Simulation summary

Crystal	System	Functional	Zn-O distance at the transition state (a bond that the reaction forms) [Å]	Si-C distance at the transition state (a bond that the reaction forms) [Å]	Si-O distance at the transition state (a bond that the reaction breaks) [Å]	Zn-C distance at the transition state (a bond that the reaction breaks) [Å]	Lower bound on the transition state's imaginary frequency [cm-1]
hydroxylated (0001) surface of α-Al₂O₃ with a bridging OH density of 15.3 nm⁻²	reaction O-SiMe3* + ZnEt2 → O-ZnEt* + SiMe3Et (inhibitor's displacement; following O-H* + SiMe3(NMe2) → O-SiMe3* + HNMe2; the grafted Si is bonded to one O of the surface), 1.37 nm² cell	r²SCAN+rVV10	2.12	3.07	2.45	2.09	201